{"formula": "MoP", "sg": "No. 156", "case": "Ge incorporated on the Mo sublattice (Ge_{Mo}), sublattice concentration 1/18", "xc": "DFT-PBEsol", "density of states within about 0.4 eV of the Fermi level [states/eV per atom]": 0.423}